Within AM05, orthorhombic In$_5$N$_2$Sb$_3$ (space group Imm2, no. 44) is found to have an electronic density of states near the Fermi level (within about 0.2 eV) of 0.140 states/eV per atom. Within GGA-PBEsol, SrLaZn2Si2 (space group P-3m1) (+2.25% biaxial strain in the (0001) plane, other dimensions held) is found to have an electronic density of states near the Fermi level (within about 0.2 eV) of 0.424 states/eV per atom, a strain energy of 12.09 meV atom⁻¹ and a half-trace of the in-plane stress tensor (compression negative) of 3.784 GPa. tetragonal Fe$_2$CoNi (space group P4/mmm, no. 123) ((110) biaxial strain, ε = -4.5%) was studied in r²SCAN, where its electronic density of states near the Fermi level (within about 0.2 eV) equals 0.810 states/eV per atom, its average electron speed at the Fermi level equals 3.153 10⁵ m/s, its spin polarisation near the Fermi level equals -68.63 % and its maximum local spin moment equals 2.857 Bohr magnetons. ScTaCoSi2 (space group C2/m) (+1% biaxial strain in the (010) plane) was studied in r²SCAN, where its electronic density of states near the Fermi level (within about 0.2 eV) equals 0.625 states/eV per atom, its strain energy equals 2.802 meV atom⁻¹ and its half-trace of the in-plane stress tensor (compression negative) equals 2.915 GPa. Within r²SCAN, hexagonal V$_3$Nb$_3$Ge$_2$Si (space group P-62m, no. 189) (at 5 GPa) is found to have an electronic density of states near the Fermi level (within about 0.2 eV) of 0.300 states/eV per atom, a spin polarisation near the Fermi level of -24.18 % and a maximum local spin moment of 1.337 Bohr magnetons. monoclinic ScAsS$_2$ (space group C2/c, no. 15) was studied in HSE, where its electronic density of states near the Fermi level (within about 0.2 eV) equals 0.231 states/eV per atom. BaCaN4 (space group C2) (+1.5% shear strain between [001] and [010]) was studied in GGA-PBEsol, where its electronic density of states near the Fermi level (within about 0.2 eV) equals 0.432 states/eV per atom, its strain energy equals 0.399 meV atom⁻¹ and its shear stress equals 0.558 GPa. Within GGA-PBEsol, YSc2Pd3 (space group P4/mmm) (-1.6% biaxial strain in the (001) plane) is found to have an electronic density of states near the Fermi level (within about 0.2 eV) of 0.669 states/eV per atom and a half-trace of the in-plane stress tensor (compression negative) of -3.242 GPa.